Task: estimate the HSE06 result for the neutral point defect Te_i in Pb6S2SeTe3 in C2, #5 (36 atoms per supercell).
Answer: calculated widest gap near the Fermi level 0.913 eV and calculated gap between filled and empty levels 0.913 eV